Simulation summary

Q: What does DFT-HSE06 give for Zn substituting for Al in double perovskite Sr2AlTaO6 [Fm-3m] (1 in 4)?
A: The max. atomic spin moment ms is 0.152 μB.